With PBEsol ΔSCF on r2SCAN+rVV10 geometries, we obtain for a surface Co atom (bonded to 7 Si, and to Si of the adsorbate; 0.4 Å below the adsorbate-free surface's top heavy atom) beside reacted SiMe2Cl2 (split into C2H6ClSi (on Co) and Cl (on Co and Si)) on adsorbate-free CoSi2(111) cut to expose an intact Si-Co-Si sandwich layer (at a coverage of 0.91/nm²) (remark: its lab check passed, but had no case like this; other products may be lower) an E_B(Co 2p3/2) − E_B(substrate Co 2p3/2) of 0.01 eV.
Calculations on a surface Co atom (bonded to 9 Co, and to Si of the adsorbate; 0.1 Å below the adsorbate-free surface's top heavy atom) beside reacted Si(nPr)Cl3 (split into C3H7ClSi (on Co) and 2 × Cl (on Co)) on pristine Co(0001) (at a coverage of 1.19/nm²) with RPBE ΔSCF on r2SCAN+rVV10 geometries (remark: its lab check passed, but had no case like this; other products may be lower; about the mean of a spin-split line) yield an E_B(Co 2p3/2) − E_B(substrate Co 2p3/2) of 0.04 eV.
Calculations on a Co atom (in a molecule with no bond to the surface; bonded to 7 C) of intact adsorbed CoCp(CO)2 on amorphous SiO2 with 4.1 OH per nm² (coverage 0.69 per nm²) with HSE06 ΔSCF on r2SCAN+rVV10 geometries (remark: not checked against measurements; one small patch, and a learned potential made the glass; the surface is metastable, as it has a lower form; less sure for a transition metal in a compound) yield a core-level Co 2p3/2 binding-energy shift (relative to Co bonded to 7 C in gaseous CoCp(CO)2) of -0.18 eV.
Calculations on a Co atom (in C6H5CoO; bonded to 6 C, and to 3 Ru of the surface) of reacted CoCp(CO)2 (split into C6H5CoO (on Ru) and CO (on Ru)) on pristine Ru(0001) (at a coverage of 0.99/nm²) with r2SCAN ΔSCF on r2SCAN+rVV10 geometries (remark: not checked against measurements; other products may be lower; less sure for a transition metal in a compound) yield a core-level Co 2p3/2 binding-energy shift (relative to Co bonded to 7 C in gaseous CoCp(CO)2, after adding the adsorbate-free surface's work function) of -2.68 eV, an initial-state part of the Co 2p3/2 shift (relative to Co bonded to 7 C in gaseous CoCp(CO)2, after adding the adsorbate-free surface's work function) of 0.51 eV and a final-state (screening) part of the Co 2p3/2 shift (relative to Co bonded to 7 C in gaseous CoCp(CO)2, after adding the adsorbate-free surface's work function) of -3.19 eV.
With r2SCAN ΔSCF on r2SCAN+rVV10 geometries, we obtain for a Co atom (bonded to 7 C) of intact adsorbed CoCp(CO)2 on amorphous Al2O3 with 7.2 F atoms/nm² (at a coverage of 0.90/nm²) (remark: not checked against measurements; one small patch, and a learned potential made the glass; the surface is metastable, as it has a lower form; a bond of the surface opens; less sure for a transition metal in a compound) a core-level Co 2p3/2 binding-energy shift (relative to Co bonded to 7 C in gaseous CoCp(CO)2) of 0.82 eV, an initial-state part of the Co 2p3/2 shift (relative to Co bonded to 7 C in gaseous CoCp(CO)2) of 1.63 eV and a final-state (screening) part of the Co 2p3/2 shift (relative to Co bonded to 7 C in gaseous CoCp(CO)2) of -0.81 eV.
With RPBE ΔSCF on r2SCAN+rVV10 geometries, we obtain for a Co atom (bonded to 7 C, and to 2 Al of the surface) of intact adsorbed CoCp(CO)2 on bare, unpassivated (110) RuAl (at a coverage of 1.00/nm²) (remark: not checked against measurements; less sure for a transition metal in a compound) a core-level Co 2p3/2 binding-energy shift (relative to Co bonded to 7 C in gaseous CoCp(CO)2, after adding the adsorbate-free surface's work function) of -2.71 eV.
Calculations on a Co atom (in C5H5Co; bonded to 5 C, and to 4 Mo of the surface) of the adsorbed product of the step Co(C5H5)(CO)* → Co(C5H5)* + CO* (earlier: CoCp(CO)2 dissociates at its bond to CO) on bare Mo(110) (coverage 0.89 per nm²) with RPBE ΔSCF on r2SCAN+rVV10 geometries (remark: not checked against measurements; the product may have lower forms; less sure for a transition metal in a compound) yield a core-level Co 2p3/2 binding-energy shift (relative to Co bonded to 7 C in gaseous CoCp(CO)2, after adding the adsorbate-free surface's work function) of -3.25 eV.